Computed values

compound, system, method, remark, BDE at 0 K [eV]
gas-phase dissociation BBr3(SMe2) → BBr3 + Me2S, -, B2GP-PLYP-D3(BJ)//ωB97X-D3(BJ), not checked against measurements, 0.86
gas-phase dissociation GeMe3(tBu) → GeMe2(tBu) + CH3, -, B2GP-PLYP-D3(BJ)//ωB97X-D3(BJ), not checked against measurements, 3.39
the gas-phase dissociation TiF(OH)3 → Ti(OH)3 + F, -, PBE0-D3(BJ)//ωB97X-D3(BJ), not checked against measurements, 5.68
splitting of a free HfHF3 molecule into neutral HfHF2 and F fragments, -, PBE0-D3(BJ)//ωB97X-D3(BJ), not checked against measurements, 6.97
gas-phase dissociation ScHEt2 → ScHEt + C2H5, -, r2SCAN-D4//ωB97X-D3(BJ), not checked against measurements, 2.69
the gas-phase dissociation CF2BrCF2Br → CF2BrCFBr + F, "parent molecule: 1,2-dibromotetrafluoroethane", PBE0-D3(BJ)//ωB97X-D3(BJ), not checked against measurements, 4.70
gas-phase dissociation dmap → (CH3)2NCH2CHO + CH3, parent molecule: 1-dimethylamino-2-propoxyl radical, ωB97M-V//ωB97X-D3(BJ), not checked against measurements, 0.45
the gas-phase dissociation NiH(acac) → Ni(acac) + H, acac: acetylacetonato, ωB97M-V//ωB97X-D3(BJ), not checked against measurements, 2.37
splitting of a free GeF2Cl molecule into neutral GeFCl and F fragments, -, ωB97M-V//ωB97X-D3(BJ), not checked against measurements, 2.97
splitting of a free CF3OCF3 molecule into neutral CF3OCF2 and F fragments, parent molecule: bis(trifluoromethyl) ether, r2SCAN-D4//ωB97X-D3(BJ), not checked against measurements, 5.25
the gas-phase dissociation MoH2Cl2 → MoH2Cl + Cl, -, PBE0-D3(BJ)//ωB97X-D3(BJ), not checked against measurements, 3.96
the gas-phase dissociation Cu(C2H4) → Cu + C2H4, -, B2GP-PLYP-D3(BJ)//ωB97X-D3(BJ), not checked against measurements, 0.22
gas-phase dissociation InMe2(SiMe3) → InMe2 + SiMe3, -, r2SCAN-D4//ωB97X-D3(BJ), not checked against measurements, 2.41
the gas-phase dissociation TeI → Te + I, -, ωB97M-V//ωB97X-D3(BJ), not checked against measurements, 1.69
the gas-phase dissociation SnMe2(iPr) → SnMe(iPr) + CH3, -, r2SCAN-D4//ωB97X-D3(BJ), not checked against measurements, 1.68
gas-phase dissociation In(CH2Ph)Cl2 → InCl2 + CH2Ph, -, r2SCAN-D4//ωB97X-D3(BJ), not checked against measurements, 1.87
the gas-phase dissociation MoO2Cl2(OH2) → MoO2Cl2 + H2O, -, PBE0-D3(BJ)//ωB97X-D3(BJ), not checked against measurements, 0.29
cleavage of the TaCl4–OAc bond in gas-phase TaCl4(OAc), -, PBE0-D3(BJ)//ωB97X-D3(BJ), not checked against measurements, 4.13
the gas-phase dissociation SeH(tBu) → Se(tBu) + H, -, r2SCAN-D4//ωB97X-D3(BJ), not checked against measurements, 3.18
gas-phase dissociation GeF4(thf) → GeF4 + THF, thf: tetrahydrofuran, PBE0-D3(BJ)//ωB97X-D3(BJ), not checked against measurements, 0.54
gas-phase dissociation EtCpH → EtCp + H, parent molecule: 1-ethylcyclopentadiene, r2SCAN-D4//ωB97X-D3(BJ), not checked against measurements, 3.20
gas-phase dissociation MoMeCl2 → MoMeCl + Cl, -, ωB97M-V//ωB97X-D3(BJ), not checked against measurements, 4.08
gas-phase dissociation InMe2(CH2SiMe3) → InMe2 + CH2SiMe3, -, ωB97M-V//ωB97X-D3(BJ), not checked against measurements, 2.81
the gas-phase dissociation SnMe3(NC4H8) → SnMe2(NC4H8) + CH3, ligand: pyrrolidino, r2SCAN-D4//ωB97X-D3(BJ), not checked against measurements, 2.48